According to DFT (r2SCAN), ordered Ba0.5Sr0.5GaSi (No. 194) has an ε″ (interband, 0.5 eV) of 4.5, an ε″ (interband, 0.75 eV) of 5.3, an ε″ (interband, 1 eV) of 16, an ε″ (interband, 1.25 eV) of 8.8, an ε″ (interband, 1.5 eV) of 5.2 and an ε″ (interband, 2 eV) of 8.7. According to r2SCAN+rVV10, La2GeP (No. 63) has a bulk elastic modulus of 72 GPa. At the r2SCAN+SOC level, LaCuSeS (No. 14) shows a spin splitting of the valence band of 0.00 meV, a coefficient α of the SOC-induced valence-band spin splitting of 0.00 eV Å, a spin-splitting energy ΔE (CB) of 0.00 meV and a SOC-induced spin-splitting parameter α (conduction band) of 0.00 eV Å. At the DFT (r2SCAN) level, GdYRu2Si4 (No. 6) shows a N(E_F) of 0.38 per eV per atom. According to DFT (r2SCAN), La2Y3In4 (No. 14) (remark: metallic, and in good metals electrons carry most of the heat) has a ratio of bulk modulus to shear modulus of 1.78, a speed of sound (longitudinal) of 4.00 km/s, a shear wave velocity of 2.27 km/s, a Debye velocity of 2.52 km/s, a Debye temperature θ_D of 240 K and a minimum lattice thermal conductivity κ_min of 0.48 W m-1 K-1. At the DFT (r2SCAN) level, the 237Np Mössbauer spectrum of TlNpSn2Cl8 (P-1) shows a Np isomer shift relative to NpAl2 of 30 mm/s. According to DFT (r2SCAN), ordered W0.25Mo0.75 (No. 63) has a modulus of rigidity (G) of 137 GPa, a tensile modulus of 353 GPa, a Poisson ratio of 0.29, a crystal density of 12.5 g/cm3, a bulk modulus (K) of 285 GPa and a universal elastic anisotropy index of 0.16. At the r2SCAN shifted to the HSE06 gap level, Na2Cd3O4 (No. 12) shows a refractive index at 44° from [001] at a wavelength of 589 nm of 2.19, a refractive index at 589 nm for light polarized along b of 2.31 and a refractive index for 589 nm light polarised at an angle of 12° to the a-axis of 2.33. According to DFT (r2SCAN), La2IrB10 (No. 55) has an elastic stiffness constant C11 of 399 GPa, an elastic stiffness constant C12 of 140 GPa, an elastic stiffness constant C13 of 53.7 GPa, an elastic stiffness constant C22 of 398 GPa, an elastic stiffness constant C23 of 53.1 GPa and an elastic stiffness constant C33 of 462 GPa. At the r2SCAN+rVV10 shifted to the HSE06 gap level, FrAs4O6Cl (No. 191) shows a direct absorption onset at α = 1 μm⁻¹ of 4.91 eV, a calculated absorption onset relative to the band gap of 0.21 eV, a direct absorption onset at α = 10 μm⁻¹ of 4.98 eV, a linear absorption coefficient (direct transitions, 589 nm) of 0.00 per μm and an ideal solar cell efficiency for a 0.5 μm thick absorber with direct absorption only of 0.0 %. According to r2SCAN shifted to the HSE06 gap, Ba2SrSeO6 (Fm-3m) has a direct absorption onset at α = 10 μm⁻¹ of 5.94 eV, a linear absorption coefficient (direct transitions, 589 nm) of 0.00 per μm and an ideal solar cell efficiency for a 0.5 μm thick absorber with direct absorption only of 0.0 %. According to r2SCAN+rVV10 shifted to the HSE06 gap, Tl3OCl (No. 194) has a refractive index in the long-wavelength limit of 2.62, an electronic part of the relative permittivity (ε_el) of 6.85, an index of refraction n for 589 nm light of 3.09, a birefringence in the long-wavelength limit of 0.205, a birefringence value (Δn) at λ = 589 nm of 0.459 and a direct absorption onset at α = 1 μm⁻¹ of 2.00 eV. At the r2SCAN+rVV10 level, Rb2AsI5 (I4mm) shows an ab-plane effective electron mass of 0.43 m0 and an electron effective mass along c of 1.1 m0. According to hybrid DFT (HSE06), LiY5Mo2O12 (Cm) has a calculated minimum direct energy gap of 1.80 eV. According to r2SCAN+rVV10, CsCuS4 (No. 19) has a shortest S–S distance of 2.05 Å, a shortest Cu–S bond length of 2.27 Å and a shortest Cs–S bond length of 3.46 Å. According to DFT (r2SCAN), La5Co2Zn2 (No. 64) has an electron occupation of the 5d subshell per lanthanum atom of 2.5, a lanthanum 5d band centre (filled states only, Fermi level at zero) of -1.52 eV, an electron occupation of the 4f subshell per lanthanum atom of 0.2, a lanthanum 4f band centre (filled states only, Fermi level at zero) of -1.13 eV, an electron occupation of the 3d subshell per cobalt atom of 7.9 and a cobalt 3d band centre (filled states only, Fermi level at zero) of -1.42 eV.